Computed values

H–N bond cleavage in adsorbed NH on Mo(110), leaving H* and N* by rev-vdW-DF2 (remark: not checked against measurements) => reaction energy (each species adsorbed separately) -0.20 eV
the reaction Ru(chd)(CO)3* + O* → Ru(chd)(CO)2* + CO2* on Ru(0001), chd: 1,3-cyclohexadiene by optB88-vdW//rev-vdW-DF2 (remark: this method puts whole depositions too far uphill) => reaction energy (each species adsorbed separately) 0.82 eV